formula; symmetry; system; functional; remark; result
monoclinic HfO2; P21/c; Ag in an interstitial position, total magnetic moment 0 μB for q = +1 and 1 μB for q = 0; DD-r2SCAN; "one charge is never the lowest (negative U); the host also self-traps holes; such values missed their lab check"; vertical emission energy if radiative (hole capture at charge 0) 4.39 eV
4H-SiC; P63mc; F on C's site, on the quasi-cubic site of C, net spin 1 μB at charge +2 and 0 μB at charge +1; r²SCAN; "one charge is never the lowest (negative U); such energies were too low in their lab check"; "vertical emission energy if radiative (electron capture at charge +2) 1.28 eV; vertical photoionization energy (hole release from charge +2) 1.33 eV"
InGaZnO4; P2/m; O vacancy defect paired with H in an interstitial position, cations ordered, O site, first shell of 3 In + 1 Zn with mean distance 2.12 Å, m_tot = 1 μB at q = +2 and 0 μB at q = +1, metastable (not lowest-energy) state at q = +1; DD-r2SCAN; "one charge is never the lowest (negative U); the pair isn't bound at some charges; such values missed their lab check"; "vertical emission energy if radiative (electron capture at charge +2) 0.22 eV; vertical photoionization energy (electron release from charge +1) 2.55 eV; vertical emission energy if radiative (hole capture at charge +1) 1.53 eV; vertical photoionization energy (hole release from charge +2) 3.86 eV"
monoclinic ZrO2; -; Zr-site Cr, total magnetic moment 0 μB for q = +2 and 1 μB for q = +1; HISS; "the same atoms are lower as another defect; the spin is unsure; a lower electronic state was found; such values missed their lab check"; vertical emission energy if radiative (electron capture at charge +2) 4.30 eV
α-Al2O3; -; Al-site P, total magnetic moment 1 μB for q = +1 and 0 μB for q = 0; r²SCAN; "one charge is never the lowest (negative U); such energies were too low in their lab check"; "vertical emission energy if radiative (electron capture at charge +1) 1.66 eV; vertical photoionization energy (electron release from charge 0) 5.10 eV; vertical emission energy if radiative (hole capture at charge 0) 2.05 eV; vertical photoionization energy (hole release from charge +1) 5.49 eV"
low quartz (SiO2); -; Si-site Sb, total magnetic moment 0 μB for q = +1 and 1 μB for q = 0; r²SCAN; such energies were too low in their lab check; "vertical emission energy if radiative (electron capture at charge +1) 2.28 eV; vertical photoionization energy (electron release from charge 0) 5.81 eV; vertical emission energy if radiative (hole capture at charge 0) 0.79 eV; vertical photoionization energy (hole release from charge +1) 4.33 eV"
diamond cubic Si; -; substitutional In, total magnetic moment 1 μB for q = 0 and 0 μB for q = -1; DD-r2SCAN; "depends on the cell's size; such values missed their lab check"; "vertical emission energy if radiative (electron capture at charge 0) 0.97 eV; vertical photoionization energy (electron release from charge -1) 1.03 eV; vertical emission energy if radiative (hole capture at charge -1) 0.12 eV; vertical photoionization energy (hole release from charge 0) 0.18 eV"
beta-Ga2O3; C2/m; Ag on Ga's site, on the Ga site with 6 O neighbours at a mean 2.00 Å, net spin 1 μB at charge -1 and 0 μB at charge -2; HSE; "the host also self-traps holes; such energies were too low in their lab check"; vertical emission energy if radiative (hole capture at charge -2) 2.12 eV
α-GaN; -; F in an interstitial position, total magnetic moment 1 μB for q = 0 and 0 μB for q = -1; HISS; "one charge is never the lowest (negative U); such values missed their lab check"; "vertical emission energy if radiative (electron capture at charge 0) 0.87 eV; vertical photoionization energy (hole release from charge 0) 3.19 eV"
β-Si3N4; P63/m; Sb on N's site, on the N site with 3 Si neighbours at a mean 1.74 Å, net spin 0 μB at charge -2 and 1 μB at charge -3; DD-r2SCAN; "it has rearranged away from the named sites; one charge is never the lowest (negative U); such values missed their lab check"; "vertical emission energy if radiative (electron capture at charge -2) 0.09 eV; vertical photoionization energy (electron release from charge -3) 2.26 eV; vertical emission energy if radiative (hole capture at charge -3) 4.69 eV; vertical photoionization energy (hole release from charge -2) 6.86 eV"